Computed values

r²SCAN gives a carbon dopant on a silicon site paired with a carbon dopant on a nitrogen site in β-Si3N4 (P63/m) (C1-symmetric defect with net charge +1) (remark: the structure may be metastable in r2SCAN) a mean distance from C to 3 N neighbours (for the defect's C nearest to N, 84-site cell, one k-point) of 1.528 Å, a bond length r(C–C) in the defect center (84-site supercell, one k point) of 1.685 Å and a net integrated spin magnetization of 0 μB.